First-principles data

Task: estimate the r2SCAN+rVV10 result for Ta2WO7 (C2/c).
Answer: mean atomic volume 11.7 A^3/atom

Task: estimate the r2SCAN+U result for Ru2VO6 (P21/c) (remark: the magnetic order is undecided).
Answer: maximum magnetic moment on an individual atom 0.88 μ_B, magnetisation μ0M 0.06 T, absolute spin polarisation at the Fermi level 13 % and energy gain of the FM state over the most stable alternative spin configuration -18 meV per magnetic atom